DD-PBE0 on HSE06 geometries predicts that O-site S (SO) in InGaZnO$_4$ (space group P2/m) (Ga and Zn ordered in rows, charge +3, spin 1/2, on the O site with 3 In and 1 Zn at a mean 2.12 Å, about C1 symmetry, nucleus: Ga with 5 O at 1.86 to 2.15 Å, 4.13 Å from the atom with the most spin) (remark: this charge is never the stable one; the isotropic part lacks core polarization) has an isotropic ⁶⁹Ga hyperfine coupling a of -4.43 MHz and an axial ⁶⁹Ga hyperfine coupling b (A∥ = a + 2b) of -0.22 MHz.

HSE06 hybrid DFT gives an O–vacancy defect pair (ON–VGa) in GaN (charge 0, spin 1, about Cs symmetry, nucleus: Ga with 4 N at 1.88 to 1.99 Å, 4.68 Å from the atom with the most spin) (remark: the ground state is unsure; the isotropic part lacks core polarization) an isotropic ⁶⁹Ga hyperfine coupling a of -9.27 MHz and an axial ⁶⁹Ga hyperfine coupling b (A∥ = a + 2b) of 0.66 MHz.

HSE06 hybrid DFT predicts that a N interstitial defect (N$_\text{i}$) in β-Ga$_2$O$_3$ (charge +1, spin 1, about Cs symmetry, nucleus: Ga with 4 O at 1.79 to 2.01 Å, 2.69 Å from the atom with the most spin) (remark: the isotropic part lacks core polarization) has an isotropic ⁶⁹Ga hyperfine coupling a of 25.9 MHz and an axial ⁶⁹Ga hyperfine coupling b (A∥ = a + 2b) of 5.30 MHz.

PBEsol on HSE06 geometries gives P on Ga's site in zinc-blende GaAs (space group F-43m) (charge +1, spin 1/2, about C3v symmetry, nucleus: Ga with 4 As at 2.45 to 2.46 Å, 6.16 Å from the atom with the most spin, mean of 6 alike) (remark: the isotropic part lacks core polarization) an isotropic ⁶⁹Ga hyperfine coupling a of 58.6 MHz and an axial ⁶⁹Ga hyperfine coupling b (A∥ = a + 2b) of 1.41 MHz.